At the RPBE//rev-vdW-DF2 level, an adlayer of Cp on Ru/Si-terminated CsCl-type RuSi(110) (in-plane cell area 0.97 nm²) (remark: not checked against measurements) shows an average formation energy per adsorbed species at 1.0 per square nanometre, relative to CH4 and H2 in the gas phase of 6.88 eV, an average formation energy per adsorbed species at 2.1 per square nanometre, relative to CH4 and H2 in the gas phase of 6.93 eV, an average formation energy per adsorbed species at 3.1 per square nanometre, relative to CH4 and H2 in the gas phase of 7.13 eV and an average formation energy per adsorbed species at 4.1 per square nanometre, relative to CH4 and H2 in the gas phase of 7.38 eV. At the HISS + one-dimensional multiphonon theory with HSE06 coupling level, the F–H complex (F_O–H_i) in m-hafnium(IV) oxide (O site surrounded by 3 Hf atoms averaging 2.08 Å away, m_tot(q = +2) = 0 μB, m_tot(q = +1) = 1 μB) (remark: one charge is never the lowest (negative U); the pair isn't bound at some charges; from an extrapolated curve; near or past the s-wave limit, so it only shows fast capture; such values missed their lab check badly, and real capture can be far faster) shows a direct MPE electron capture cross section at 300 K (initial charge +2) of 2.8e-13 cm². According to r2SCAN, aluminum-doped silicon (Fd-3m) with a substitutional dopant concentration of 9.2×10²⁰ cm⁻³ (1.85 at.%) (periodic charge-neutral doping, pristine r2SCAN lattice constants) (remark: the same calculation in HSE06 missed its lab check) has a change in conductivity effective mass on including SOC (pristine host, rigid-band model, same hole density) of 1 %. According to rev-vdW-DF2, the reaction cyclo[CCHCHCHCHCHCHCH]* → CHCHCHCHCCHCHCH* on Al-terminated θ-CuAl2(001) (remark: the surface itself rearranges) has a C–C distance at the transition state (breaking bond) of 2.35 Å, a ν_imag of the transition state (magnitude, slab frozen) of 124 1/cm, a Bader charge on the adsorbate in the transition state (net) of -3.79 e and a ΔE_ZPE‡ for the forward reaction of -0.16 eV. At the r²SCAN ΔSCF on r²SCAN+rVV10 geometries level, a surface Ru atom (bonded to 2 H and 9 Ru; level with the adsorbate-free surface's top heavy atom) beside the adsorbed product of the step SiH2Cl* → SiH2* + Cl* (earlier: SiH2Cl2 dissociates at its bond to Cl) on bare (0001)-oriented ruthenium surface (surface coverage 0.99 nm⁻²) (remark: its lab check passed, but had no case like this; two H had left the Si atom beforehand, which the equation doesn't show; the product may have lower forms) shows a Ru 3d5/2 BE (vs. E_F, one-point calibration to experiment) of 279.75 eV, a ΔE_B(Ru 3d5/2) relative to the substrate line of -0.25 eV, a Ru 3d5/2 CLS in the initial-state approximation, relative to the substrate peak of -0.19 eV and a Ru 3d5/2 XPS shift due to final-state effects, measured from the substrate's own peak of -0.06 eV. According to optB88-vdW//rev-vdW-DF2, the reaction MoH2(cyclo[CCHCHCHCH])(Cp)* → MoH2(Cp)* + cyclo[CCHCHCHCH]* on Mo(321) (remark: this method puts whole depositions too far uphill) has a ΔE of reaction with adsorbates at infinite separation of -0.56 eV. According to HISS, a Ge dangling bond (backed by three Ge) near the interface of HfO2 on Ge(001) (0.4 Å into the Ge from interface 1, the upper (001) face of Ge against HfO2) (remark: one site in one model; a nearby site is lower; a lower state of another sort isn't counted; the same calculation in HSE06 failed its lab check on Si and SiC) has a defect effective U parameter centered on charge state 0 of 0.45 eV. According to r²SCAN+rVV10, the reaction Hf(NMe2)4 → C8H23HfN4* + H* (by C-H scission; Hf(NMe2)4 = tetrakis(dimethylamido)hafnium) at a full inhibitor layer of 1,3-diisopropylimidazol-2-ylidene (bound by IiPr → C9H15N2* + ½ H2; 1.3 per nm²), less one molecule per cell, on W (110), bare (A = 1.48 nm² per cell) (remark: an unconfirmed saddle) has a Bader net atomic charge of the reacting W at the saddle point of 0.19 e, a Bader net atomic charge of the reacting C at the saddle point of 0.16 e and a Bader net atomic charge of the reacting H at the saddle point of -0.14 e.